Calculated properties

We ran DFT (PBEsol) on AuMnZr (#12) and found that its formation energy per atom is -0.13 eV/atom. We ran rev-vdW-DF2 on laitakarite (Bi4Se3) (#166) and found that its formation energy per atom is -0.28 eV/atom. When In2GaYN4 (I-4) is calculated with DFT (PBE) (remark: doubtful: it includes the strain energy of another functional's geometry), the formation energy per atom is -0.50 eV/atom. We ran DFT (PBE) on NiO6Ta2 (#136) and found that its formation energy per atom is -2.38 eV/atom. We ran DFT (PBEsol) on ordered Ni2Si0.5Ge0.5 (#187) and found that its formation energy per atom is -0.46 eV/atom. When NaTa3O8 (Pmmn) is calculated with SevenNet-l3i5 (machine-learned potential), the formation energy per atom is -2.74 eV/atom. We ran rev-vdW-DF2 on Cu2O4SiSn (#8) and found that its formation energy per atom is -0.99 eV/atom. When InAlSb2 (P3m1) is calculated with BLYP, the formation energy per atom is -0.29 eV/atom. When ordered Mg0.2Zn0.8O (#166) is calculated with DFT-LDA (remark: doubtful: it includes the strain energy of another functional's geometry), the formation energy per atom is -1.79 eV/atom. We ran PET-OMat-S (machine-learned potential) on AgAuCu2In2 (#187) and found that its formation energy per atom is 0.07 eV/atom. When BaSb2 (#11) is calculated with PET-OMat-S (machine-learned potential), the formation energy per atom is -0.71 eV/atom. We ran DFT (PBE) on BiKO6SrTi (#216) and found that its formation energy per atom is -2.06 eV/atom. We ran DFT (r2SCAN) on MgPd2Sr2 (#15) and found that its formation energy per atom is -0.58 eV/atom. We ran WC on NbMoN (P3m1) (remark: doubtful: it includes the strain energy of another functional's geometry) and found that its formation energy per atom is -0.58 eV/atom. When Al6Ni3Rh2Ru (#25) is calculated with DFT (PBEsol), the formation energy per atom is -0.81 eV/atom. When Hf2N3Ti2 (#160) is calculated with MACE-MPA-0 (machine-learned potential), the formation energy per atom is -1.54 eV/atom. We ran DFT-LDA on AlBN2 (#8) (remark: doubtful: it includes the strain energy of another functional's geometry) and found that its formation energy per atom is -1.19 eV/atom. When BaCaHf2O6 (#225) is calculated with DFT-LDA, the formation energy per atom is -3.71 eV/atom. When GeSn2 (#164) is calculated with PET-OMat-S (machine-learned potential), the formation energy per atom is 0.04 eV/atom. When Cd2S3SeZn2 (#156) is calculated with WC (remark: doubtful: it includes the strain energy of another functional's geometry), the formation energy per atom is -0.67 eV/atom. When C2MoV (#51) is calculated with vdW-DF-cx (remark: doubtful: it includes the strain energy of another functional's geometry), the formation energy per atom is -0.19 eV/atom. When Al2Se4Zn (#39) is calculated with DFT (r2SCAN) (remark: doubtful: it includes the strain energy of another functional's geometry), the formation energy per atom is -0.97 eV/atom. We ran DFT (PBEsol) on CuHV2O6 (R3) and found that its formation energy per atom is -1.75 eV/atom. We ran PBE+U on LuMn2O4 (#88) and found that its formation energy per atom is -2.59 eV/atom.